| crystal | case | theory | remark | ΔEB(Zn 1s, initial state) with respect to the pristine-film Zn average [eV] | defect-induced initial-state shift in the Zn 1s binding energy of the same atom [eV] |
|---|---|---|---|---|---|
| low-density amorphous InGaZnO4 (5.53 g/cm³) | Zn atom (bonded to 4 O; 3.37 Å from the defect) at interstitial H (charge +1; as a hydroxyl; nearest metals Zn at 2.3 Å, Ga at 2.4 Å, Zn at 2.8 Å, Zn at 2.9 Å and Zn at 3.1 Å) | r2SCAN | not checked against measurements; a learned potential made the glass; without the cell's charged background, about 0.2 eV higher per unit of positive charge; with the core hole its sign may differ | 0.12 | 0.33 |
| a-In–Ga–Zn–O with cation ratio In:Ga:Zn = 1:3:6 | Zn atom (bonded to 4 O; 2.76 Å from the defect) at interstitial H (charge -1; as H on metal; nearest metals Zn at 1.6 Å, Zn at 1.7 Å, Ga at 2.3 Å, Zn at 2.8 Å and In at 3.1 Å) | r2SCAN | not checked against measurements; a learned potential made the glass; usually not the lowest form at this charge; without the cell's charged background, about 0.2 eV higher per unit of positive charge; with the core hole its sign may differ | 0.00 | -0.14 |
| non-crystalline In-Zn oxide of metal composition In:Zn = 1:1 | Zn atom (bonded to 4 O; 3.87 Å from the defect) at an O vacancy (charge +2; the missing O was bonded to 1 In and 3 Zn; nearest metals Zn at 2.0 Å, Zn at 2.2 Å, Zn at 2.5 Å, In at 2.6 Å and Zn at 3.4 Å) | r2SCAN | not checked against measurements; a learned potential made the glass; without the cell's charged background, about 0.2 eV higher per unit of positive charge; with the core hole its sign may differ | 0.15 | 0.09 |
| non-crystalline In-Zn oxide of metal composition In:Zn = 1:3 | Zn atom (bonded to 4 O; 2.39 Å from the defect) at interstitial H (charge +1; as a hydroxyl; nearest metals Zn at 2.4 Å, Zn at 2.4 Å, Zn at 2.4 Å, In at 2.5 Å and In at 2.7 Å) | r2SCAN | not checked against measurements; a learned potential made the glass; without the cell's charged background, about 0.2 eV higher per unit of positive charge; with the core hole its sign may differ | -0.04 | 0.13 |